| formula | functional | remark | result |
|---|---|---|---|
| isolated Zr adatom on H-covered Ru(0001) (1 ML H, fcc sites) | r2SCAN+rVV10 | - | nearest-neighbor H distance at the lowest-energy site 2.10 Å; height above the topmost atom of the clean surface at the most stable adsorption site 0.92 Å; Bader partial charge at the energetically preferred site 1.45 e; adatom local spin magnetic moment, magnitude, by Hirshfeld analysis at the energetically most favorable site 0.00 μ_B |
| single In adatom on Si(100)-(2×1), with one OH and one H on each dimer, and every OH on the same side of the row | r2SCAN+rVV10 | may depend on the cell and k-mesh | adatom–H bond length (shortest) at the lowest-barrier diffusion transition state 2.57 Å; z$_{TS}$ − z$_{top}$(clean) for the lowest-barrier hop -1.44 Å; adatom local spin magnetic moment, magnitude, by Hirshfeld analysis at the saddle of the minimum-barrier hop 0.00 μ_B |
| single Pt adatom on 4H-SiC(0001) with one H bonded to each top Si atom | r2SCAN+rVV10 | it has partly or wholly broken a bond of the surface | nearest-neighbor H distance at the lowest-energy site 1.55 Å; height above the topmost atom of the clean surface at the most stable adsorption site 0.54 Å; Bader partial charge at the energetically preferred site -0.65 e; adatom local spin magnetic moment, magnitude, by Hirshfeld analysis at the energetically most favorable site 0.00 μ_B |